crystal, space group, case, method, result
rhombohedral LiNbO₃, R3c, uniaxial strain ε = -1.2% along [0001], PBEsol+DMFT, largest screened d-shell local moment in the paramagnetic phase 0.026 μB; largest instantaneous d-shell magnetic moment 1.359 μB
monoclinic CrAs₂, C2/m, uniaxial strain ε = +1.5% along [001], PBEsol+DMFT, largest screened d-shell local moment in the paramagnetic phase 0.384 μB; largest instantaneous d-shell magnetic moment 2.000 μB; mass enhancement m*/m 1.365
tetragonal TiAu₂, P4/nmm, -, PBEsol+DMFT, largest screened d-shell local moment in the paramagnetic phase 0.123 μB; largest instantaneous d-shell magnetic moment 1.654 μB; mass enhancement m*/m 1.140
monoclinic MnFePt₂Ni₈, C2/m, -, PBEsol+DMFT, largest screened d-shell local moment in the paramagnetic phase 3.707 μB; largest instantaneous d-shell magnetic moment 3.843 μB
Cu3Au-type MnNi₃, -, "uniaxially strained by +2% along [001], zero transverse strain", PBEsol+DMFT, largest screened d-shell local moment in the paramagnetic phase 3.488 μB; largest instantaneous d-shell magnetic moment 3.659 μB
MgRh2Al, P4/mmm, -, PBEsol+DMFT, largest screened d-shell local moment in the paramagnetic phase 0.020 μB; largest instantaneous d-shell magnetic moment 1.063 μB; mass enhancement m*/m 1.090
Mo3PtS7Te, P3m1, -, PBEsol+DMFT, largest screened d-shell local moment in the paramagnetic phase 0.053 μB; largest instantaneous d-shell magnetic moment 1.752 μB; mass enhancement m*/m 1.010
VF2Cl2, P2/c, at 6 GPa, PBEsol+DMFT, largest screened d-shell local moment in the paramagnetic phase 1.041 μB; largest instantaneous d-shell magnetic moment 1.592 μB
orthorhombic VWTi₂Si₄, Pmm2, -, PBEsol+DMFT, largest screened d-shell local moment in the paramagnetic phase 0.285 μB; largest instantaneous d-shell magnetic moment 1.887 μB; mass enhancement m*/m 1.191
tetragonal Sc₂FeCuCo₄C₂, I4/mmm, at p = 4 GPa, PBEsol+DMFT, largest screened d-shell local moment in the paramagnetic phase 0.368 μB; largest instantaneous d-shell magnetic moment 1.760 μB; mass enhancement m*/m 1.426
tetragonal CuAsO₄, I4̄, -, PBEsol+DMFT, largest screened d-shell local moment in the paramagnetic phase 0.000 μB; largest instantaneous d-shell magnetic moment 0.827 μB
monoclinic Cu₂CoCrO₄, C2/m, -2.4% equibiaxial strain in (001), PBEsol+DMFT, largest screened d-shell local moment in the paramagnetic phase 2.828 μB; largest instantaneous d-shell magnetic moment 2.995 μB
rhombohedral Y₂CrN, R3̄m, +3% equibiaxial strain in (0001), PBEsol+DMFT, largest screened d-shell local moment in the paramagnetic phase 4.763 μB; largest instantaneous d-shell magnetic moment 4.792 μB
monoclinic ordered MgMnS₁.₅Te₀.₅, Pm, -, PBEsol+DMFT, largest screened d-shell local moment in the paramagnetic phase 4.753 μB; largest instantaneous d-shell magnetic moment 4.778 μB
Ni5Al3, Cmmm, -1% biaxial strain in the (100) plane, PBEsol+DMFT, largest screened d-shell local moment in the paramagnetic phase 0.066 μB; largest instantaneous d-shell magnetic moment 0.983 μB; mass enhancement m*/m 1.282
CuSiSO2, Pmc21, -, PBEsol+DMFT, largest screened d-shell local moment in the paramagnetic phase 0.055 μB; largest instantaneous d-shell magnetic moment 0.402 μB; mass enhancement m*/m 1.027
orthorhombic NbW₂C₂N, Amm2, -, PBEsol+DMFT, largest screened d-shell local moment in the paramagnetic phase 0.000 μB; largest instantaneous d-shell magnetic moment 1.631 μB; mass enhancement m*/m 1.026
hexagonal Ti₄Cd₃, P6/mmm, -, PBEsol+DMFT, largest screened d-shell local moment in the paramagnetic phase 0.495 μB; largest instantaneous d-shell magnetic moment 1.806 μB; mass enhancement m*/m 1.353
SrCaRu2SiGe, P4mm, -, PBEsol+DMFT, largest screened d-shell local moment in the paramagnetic phase 0.045 μB; largest instantaneous d-shell magnetic moment 1.390 μB; mass enhancement m*/m 1.072
tetragonal Fe₂B, -, at p = 16 GPa, PBEsol+DMFT, largest screened d-shell local moment in the paramagnetic phase 0.857 μB; largest instantaneous d-shell magnetic moment 1.929 μB; mass enhancement m*/m 2.109
orthorhombic RbKPdBr₄, Pmmm, -, PBEsol+DMFT, largest screened d-shell local moment in the paramagnetic phase 0.019 μB; largest instantaneous d-shell magnetic moment 0.799 μB
orthorhombic TaCo₂B₄, Immm, -, PBEsol+DMFT, largest screened d-shell local moment in the paramagnetic phase 0.097 μB; largest instantaneous d-shell magnetic moment 1.416 μB; mass enhancement m*/m 1.232
trigonal MoRuIrO₆, P3m1, -, PBEsol+DMFT, largest screened d-shell local moment in the paramagnetic phase 1.820 μB; largest instantaneous d-shell magnetic moment 2.164 μB
monoclinic VAu₄, C2/m, -, PBEsol+DMFT, largest screened d-shell local moment in the paramagnetic phase 2.781 μB; largest instantaneous d-shell magnetic moment 3.099 μB
monoclinic CoAuBi₃, P2₁/m, -1% equibiaxial strain in (001), PBEsol+DMFT, largest screened d-shell local moment in the paramagnetic phase 0.243 μB; largest instantaneous d-shell magnetic moment 1.404 μB; mass enhancement m*/m 1.294
TiVGe, P4/nmm, +3.6% shear strain between [001] and [110], PBEsol+DMFT, largest screened d-shell local moment in the paramagnetic phase 0.168 μB; largest instantaneous d-shell magnetic moment 1.849 μB; mass enhancement m*/m 1.242
hexagonal Ta₂Ti₃N₅, P6̄m2, -, PBEsol+DMFT, largest screened d-shell local moment in the paramagnetic phase 0.239 μB; largest instantaneous d-shell magnetic moment 1.446 μB; mass enhancement m*/m 1.259
monoclinic PdSnS₄, C2/m, -, PBEsol+DMFT, largest screened d-shell local moment in the paramagnetic phase 0.023 μB; largest instantaneous d-shell magnetic moment 0.993 μB
tetragonal ordered Mo₀.₂₅W₀.₇₅, P4/mmm, -, PBEsol+DMFT, largest screened d-shell local moment in the paramagnetic phase 0.058 μB; largest instantaneous d-shell magnetic moment 1.713 μB; mass enhancement m*/m 1.026
tetragonal CaY₂Ru, P4/mmm, -, PBEsol+DMFT, largest screened d-shell local moment in the paramagnetic phase 0.071 μB; largest instantaneous d-shell magnetic moment 1.454 μB; mass enhancement m*/m 1.020
L12 PtCo₃, -, -, PBEsol+DMFT, largest screened d-shell local moment in the paramagnetic phase 1.095 μB; largest instantaneous d-shell magnetic moment 1.734 μB; mass enhancement m*/m 2.800
tetragonal YRu₂AlSi, I4mm, -, PBEsol+DMFT, largest screened d-shell local moment in the paramagnetic phase 0.048 μB; largest instantaneous d-shell magnetic moment 1.410 μB; mass enhancement m*/m 1.083